Calculations on the vacancy-Si pair (v_Al–Si_Al) in alpha-aluminum oxide (charge +1, spin 3/2, about C3 symmetry, nucleus: Al with 6 O at 1.80 to 2.07 Å, 1.94 Å from the atom with the most spin, mean of 3 alike) with DFT-HSE06 (remark: the ground state is unsure) yield a ²⁷Al nuclear quadrupole coupling constant (NQCC) of 2.56 MHz, an EFG asymmetry parameter η of 0.58, a local spin population from Voronoi analysis of -0.006 electrons, a site-projected net spin of s character (PAW sphere) of -0.002 electrons, a Np↑ − Np↓ in the atom's PAW sphere of -0.003 electrons and an integrated d spin density inside the atomic PAW sphere of -0.001 electrons.
With detailed balance with unit sticking on r²SCAN+rVV10//rev-vdW-DF2, we obtain for ZrI3 adsorbed on Si-terminated ZrSi2(021) (axes c < a < b) (remark: the same calculation in rev-vdW-DF2 missed its lab check on binding energies) a log₁₀ of the desorption rate coefficient in s⁻¹ at 200 °C of -23.0, a log₁₀ of the desorption rate coefficient in s⁻¹ at 300 °C of -15.9 and a log₁₀ of the desorption rate coefficient in s⁻¹ at 400 °C of -10.9.
With ωB97M-V//ωB97X-D3(BJ), we obtain for the gas-phase dissociation AlMe2(dmp)⁺ → AlMe(dmp) + CH3⁺ (dmp: 3-dimethylaminopropyl) (remark: not checked against measurements) a dissociation energy at 0 K of 6.09 eV.
Calculations on layered hexagonal (held flat) GaN with Yb on 25% of the cation sites (stress-free, one quasi-random Ga36Yb12N48 cell) with r²SCAN+rVV10 yield a cell volume normalized per cation site of 24.40 Å³ and a ratio of lattice constants c/a of 1.357.
With rev-vdW-DF2, we obtain for the reaction Mo(N(CH3)2)2(NH3)* → Mo(N(CH3)2)(NH3)* + N(CH3)2* on Mo/N-terminated β-Mo2N(001) a stretched Mo-N bond length in the TS geometry (bond breaking) of 3.09 Å, a ν_imag of the transition state (magnitude, slab frozen) of 141 cm^-1, a transition-state net Bader charge of the adsorbate of -0.33 e and a zero-point energy correction to the forward activation energy of -0.06 eV.
Calculations on In2O3 (Ia-3) with Si on 6.25% of the In sites (1.9×10²¹ cm⁻³) (periodic array of neutral dopants, site beside 6 O, at the undoped r2SCAN lattice, site symmetry -3, no spin-orbit coupling) with HSE06 on r²SCAN geometries (remark: not checked against measurements; another form is close in energy, and other methods may prefer it) yield an EF − EC (undoped host with the same number of electrons in jellium) of 1.774 eV.
Calculations on N at the coincidence-site interface joining Mo(110) to TiN(001) (0.84 nm² of interface per solute atom, surface cell ratio 12:10, relative rotation 26.2°, residual TiN strain -1.9% / -4.1%) with DFT-PBEsol (remark: the same calculation in r2SCAN missed its lab check; an idealized interface, with no sites tried inside the TiN; the fracture surfaces are metastable) yield a solute-induced change in the work of separation per solute atom in the Rice-Wang model, solute on the Mo side after fracture (negative = embrittling) of -0.23 eV.
With scalar-relativistic LDA, we obtain for a single gas-phase pair of neutral As and Pt atoms (lowest potential curve found, separated-atom asymptote set to zero) (remark: not checked against measurements) an interaction energy ΔE_int at 0.35 Å of 8815.9 eV, an interaction energy ΔE_int at 0.4 Å of 6040.9 eV, an interaction energy ΔE_int at 0.45 Å of 4262.9 eV, an interaction energy ΔE_int at 0.5 Å of 3046.8 eV, an interaction energy ΔE_int at 0.6 Å of 1592.0 eV and an interaction energy ΔE_int at 0.7 Å of 889.2 eV.
With rev-vdW-DF2, we obtain for Ni(acac)2 adsorbed on Al/Ni-terminated NiAl(110) precovered with 7.3 CH3 per nm² (1.64 nm² cell, acac: acetylacetonate) a q_ads (Bader) of -0.02 e, a work-function difference between the surface with and without the adsorbate of -0.17 eV and a highest harmonic vibrational frequency of the adsorbate of 3105 cm^-1.
With PBEsol on HSE06 geometries, we obtain for Cu replacing Si in 4H-silicon carbide (4H polytype, charge -2, spin 1/2, on the hexagonal site of Si, about Cs symmetry, nucleus: Si with 4 C at 1.81 to 1.91 Å, 3.06 Å from the atom with the most spin, mean of 2 alike) a local spin population from Voronoi analysis of 0.006 electrons.
Calculations on the initial uptake of tetrakis(dimethylamido)titanium after the inhibitor bis(dimethylamino)dimethylsilane (100 Pa; a layer with a one-molecule gap in each cell wherever it stays) on clean Ru(0001) vs. amorphous SiO2 with 4.1 OH/nm² (precursor pressure at the surface 10 Pa) with transition-state theory on r²SCAN+rVV10 (no better than guessing on published processes) (remark: this method missed its lab check on sticking probabilities; first steps on ideal surfaces, not a film's selectivity; one patch of a glass that a learned potential made; the slab has a lower form; this approach missed its lab check on selectivity; uptake on Ru(0001) may be too high; uptake on SiO2 may be too high) yield a log10[uptake rate on Ru(0001) / uptake rate on SiO2] at 150 °C of -2.0, a log10[uptake rate on Ru(0001) / uptake rate on SiO2] at 250 °C of -2.7 and a log10[uptake rate on Ru(0001) / uptake rate on SiO2] at 350 °C of -2.8.
Calculations on the gas-phase reaction cyclo[CH2CH2CH2CH2CHCH] → cyclo[CCHCH2CH2CH2CH] + H2 with optB88-vdW//PBE0-D3(BJ) (remark: not checked against measurements) yield a reaction enthalpy ΔrH at T = 298 K of 263.7 kJ/mol.
With LAK on r²SCAN geometries, we obtain for an O atom (bonded to 1 In and 2 Ga; 2.82 Å from the defect) at an O vacancy holding one H (charge -1; as H on metal; the missing O was bonded to 3 In and 1 Zn; nearest metals In at 2.1 Å, Zn at 2.3 Å, In at 2.5 Å, In at 2.8 Å and Ga at 3.0 Å) in InGaZnO4 in the amorphous phase (remark: such values missed their lab check; a learned potential made the glass; it may ionize in a larger cell; metals trap two of the electrons, and in HSE06 such forms are almost never as stable as charge +1; includes a lasting rearrangement of the glass) a ¹⁷O QCC (C_Q) of 4.28 MHz.
Calculations on the reaction HfCp2Cl2 → Hf(C5H5)Cl2* + C5H5* (HfCp2Cl2 = dichlorobis(cyclopentadienyl)hafnium) on clean (0001) facet of Ru (1.01 nm² supercell) with optB88-vdW//r²SCAN+rVV10 (remark: not checked against measurements) yield a reaction energy with the products still adsorbed, referenced to the separated reactants of -3.36 eV.
Calculations on the lithium tantalum nitride Li2Ta3N5 (space group C2/m, #12) (r2SCAN-relaxed structure, b < c < a) with r²SCAN + Boltzmann transport with a constant mean free path (remark: this method missed its lab check; so anisotropic that a polycrystal's value can lie far from the mean) yield an effective carrier density derived from the magnitude of the averaged Hall coefficient at 295 K of 1.39 ×10²² cm⁻³ and a μH/λ at 295 K (mean free path λ in nm) of 2.00 cm²/(V s).
With DFT-r2SCAN, we obtain for an extra In atom in low-density amorphous SiO2 (for q = 0, averaged over cells with only the lowest-energy site of each counted) (remark: not checked against measurements; the glass is a bond-switching model) a solution energy referenced to bulk In of 2.10 eV and a solution energy referenced to the isolated In atom of -0.30 eV.
With DFT-r2SCAN, we obtain for an O vacancy near the interface of amorphous Al2O3 on amorphous InGaZn4O7 (1.4 Å into the amorphous InGaZn4O7 from interface 2, total charge 0, reaction: the O vacancy + H2 → 2 H on its cations) (remark: one path at one site in one model; the reactants have a lower arrangement; not checked against measurements) an initial-state energy relative to the isolated neutral site and gas-phase H2 of 0.89 eV.
With r²SCAN-D4//ωB97X-D3(BJ), we obtain for electron-impact ion-pair formation from gas-phase GeH2(PH3) giving GeH(PH3)⁺ and H⁻ (remark: not checked against measurements) a 0 K thermochemical threshold energy of 9.13 eV.
Calculations on tetragonal P42/nmc Hf0.5Zr0.5O2 with Ga substituting 12.5% of the cation sites and charge-compensating vacancies on 3.12% of the O sites (in-plane cell vectors of the polar phase's (111) plane scaled by 0% biaxial strain, own orientation of lowest energy, one special quasi-random Hf14Zr14Ga4O62 cell) with DFT (LDA) (remark: not checked against measurements; the tetragonal cell is distorted, and is tetragonal only on average) yield a pseudocubic lattice parameter, shortest axis of 4.997 Å, an intermediate-length cell edge in the pseudocubic setting of 5.027 Å and a largest of the three pseudocubic cell lengths of 5.124 Å.
With r²SCAN on r²SCAN+rVV10 geometries, we obtain for a C atom (in C2H5Zn; bonded to 2 H, C and Zn) of the adsorbed product of the step N-H* + ZnEt2 → N-ZnEt* + C2H6 on NH2- and NH-covered beta-phase Si3N4(0001) (6.0 and 6.0 per nm², respectively) (at a coverage of 0.67/nm²) (remark: the product may have lower forms) a Bader effective charge of carbon in the ground state of -0.25 e, a Bader charge on C in the core-hole state, including the charge of the hole of -1.12 e and a change in adsorbate Bader electron population from the ground state to the core-hole state (overestimates electron transfer) of 0.20.
Calculations on Ti(OMe)4 adsorbed on bare NiSi(010), in the setting Pnma, whose b is the shortest axis (molecularly adsorbed at 0.89 per nm²) with r²SCAN+rVV10 (remark: not checked against measurements; partly dissociated, with a bond stretched by over 18%; the thin slab distorts; counts from the monomer, though the vapour can be largely dimers; the surface is metastable, as it has a lower form) yield an adsorption energy, defined as E(adsorbate/surface) − E(surface) − E(free adsorbate) of -3.63 eV.
With RPBE + transition-state theory with r²SCAN vibrations, we obtain for the Si atom adsorbed on Si-terminated C54-TiSi2(011) (top atoms shifted to the lowest form found in the cut's own cell, with a the shortest axis and c the longest) (remark: the same calculation in r2SCAN missed its lab check on pure metals' adatoms; its lowest form is Si vacancy plus 2 × Si adatom; a lower path may exist; this form of the face wouldn't be stable in equilibrium) a log10 of the defect diffusivity along [-100] in cm²/s at 300 °C of -8.5.
Calculations on the elementary step CH3OH* + * → CH3* + OH* on Rh(111) with harmonic transition-state theory on RPBE//rev-vdW-DF2 yield a decadic logarithm of the forward rate coefficient in s⁻¹ at 200 °C of -7.5, a decadic logarithm of the forward rate coefficient in s⁻¹ at 300 °C of -3.9, a decadic logarithm of the forward rate coefficient in s⁻¹ at 400 °C of -1.4, a lg(k_rev/s⁻¹) at 300 °C, site-normalised, unit coverages of -2.5 and a log10 of the reaction probability per gas-surface collision at 300 °C of -20.1.
With PBE0-D3(BJ)//ωB97X-D3(BJ), we obtain for the gas-phase dissociative ionization e⁻ + GaMeF2 → GaF2⁺ + CH3 + 2 e⁻ (remark: not checked against measurements) a 0 K thermochemical threshold energy of 12.53 eV.
With rev-vdW-DF2//r²SCAN+rVV10, we obtain for the reaction O-H* + HfCl4 → O-HfCl3* + HCl at a full inhibitor layer of benzotriazole (bound by benzotriazole + OH* → C6H4N3* + H2O; 2.1 per nm²) on amorphous SiO2 with 4.1 OH per 100 Å² of surface (1.45 nm² supercell) (remark: not checked against measurements; one patch of a glass that a learned potential made; the slab has a lower form) an apparent activation energy relative to the separated reactants of -0.10 eV, a barrier height measured from the adsorbed state of 0.81 eV, a shift of the transition-state energy by the inhibitor, inhibited less uninhibited surface, each at its best site of 0.37 eV, a reaction energy with the products still adsorbed, referenced to the separated reactants of -0.15 eV and a reaction energy between isolated reactants and isolated products of 0.00 eV.
With collision-limit rate theory on ωB97M-V//ωB97X-D3(BJ), we obtain for the gas-phase reaction ScCl3 + H2O2 → Sc(OOH)Cl2 + HCl (remark: this method missed its lab check on rates; no saddle was found, and the real rate may be far lower) a decadic logarithm of an upper limit on the reaction rate constant in cm³ per molecule per second at 100 °C in the high-pressure limit of -9.4, a decadic logarithm of an upper limit on the reaction rate constant in cm³ per molecule per second at 200 °C in the high-pressure limit of -9.3, a decadic logarithm of an upper limit on the reaction rate constant in cm³ per molecule per second at 300 °C in the high-pressure limit of -9.3 and a decadic logarithm of an upper limit on the reaction rate constant in cm³ per molecule per second at 400 °C in the high-pressure limit of -9.3.
Calculations on a parallel bilayer of boron phosphide on MoS2 sliding from AbA Bc to AbA Ca stacking (sites lettered from the bottom, anions in capitals, strained to a common lattice) with DFT (LDA) (remark: not checked against measurements) yield an a of 3.152 Å.
Calculations on a Si atom (in C3H9Si; bonded to 3 C, and to N of the surface) of reacted SiMe3Cl (split into C3H9Si (on N) and Cl (on Hf)) on aminated monoclinic HfO2(001) (bridging NH2: 3.8 nm⁻², bridging OH: 3.8 nm⁻²) (at a coverage of 0.95/nm²) with r²SCAN ΔSCF on r²SCAN+rVV10 geometries (remark: its lab check passed, but had no case like this; the surface is metastable, as it has a lower form; other products may be lower) yield a binding energy Eb of the silicon 2p3/2 level with respect to the vacuum level of the surface without adsorbates (calibrated to one measured line) of 105.51 eV.
Calculations on peracetic acid-mediated oxidation of the Ge–H bond of Ge(SiH3)F2-H (a molecular model of SiGe) in water (reactants plus 3 explicit H2O, etchant conc. 1 M, multistep oxidative route) with LC-ωPBE-D3(BJ)/SMD//B3LYP-D4 (remark: this method missed its lab check; the change with temperature is unreliable; ωB97M-V's barriers for Ge and SiGe are far above those from measured etch rates) yield a log10 of the reaction rate per bond in 1/s from the Eyring equation at 80 °C with 1 M etchant of -11.1.
Calculations on an O atom (bonded to 1 In and 3 Zn; 3.18 Å from the defect) at an O vacancy holding one H (charge +1; as H on metal; the missing O was bonded to 1 In and 3 Zn; nearest metals Zn at 1.6 Å, Zn at 2.3 Å, In at 2.3 Å, Zn at 2.9 Å and Zn at 3.6 Å) in amorphous In-Zn oxide (In:Zn = 1:2) with DFT-r2SCAN (remark: not checked against measurements; a learned potential made the glass; includes a lasting rearrangement of the glass; without the cell's charged background, about 0.2 eV higher per unit of positive charge; with the core hole its sign may differ) yield an O 1s binding energy shift in the initial-state approximation, relative to the O mean in the pristine film of -0.56 eV and an initial-state O 1s core-level binding energy shift relative to the same atom in the defect-free structure of -0.18 eV.
Calculations on the gas-phase dissociative ionization e⁻ + LaH(OMe)2 → La(OMe)2⁺ + H + 2 e⁻ with ωB97M-V//ωB97X-D3(BJ) (remark: not checked against measurements) yield a 0 K thermochemical threshold energy of 7.60 eV.
With HSE06 on r²SCAN+rVV10 geometries, we obtain for HfO2:(Al,Ta) in the polar Pca2₁ phase, on 3.12% and 3.12% of cation sites respectively (stress-free, one Hf30AlTaO64 SQS, homogeneous ferroelectric reversal along the tetragonal-mediated path) (remark: the tetragonal structure is distorted) a calculated bandgap (at the transition state) of 5.58 eV.